orthorhombic O<sub>4</sub>SnZr (space group Cmmm) by HSE06+D3 → atomic volume 12.2 A^3/atom
orthorhombic Sb<sub>2</sub>Si<sub>2</sub>Y<sub>5</sub> (space group Cmce) by r2SCAN meta-GGA → atomic volume 26.1 A^3/atom